First-principles data

At the PET-OMat-S (machine-learned potential) level, the (11-20) surface of MoGeC2 [P3m1] (4.8 Å film) shows a surface energy per unit area of 1.63 J/m^2.